With r2SCAN+rVV10, we obtain for the reaction O-AlMe2* + O3 → O-AlMe(CH2-OOOH)* (oxidant's insertion; following O-H* + AlMe3 → O-AlMe2* + CH4; the grafted Al is bonded to one O and one OH of the surface) on hydroxylated (101) surface of α-cristobalite SiO₂, 4.9 OH nm⁻², all single silanols (slab model with a 1.63 nm² lateral cell) a C–O distance for the bond formed in the reaction, in the product of 1.46 angstrom and a H–O distance for the bond formed in the reaction, in the product of 0.98 angstrom.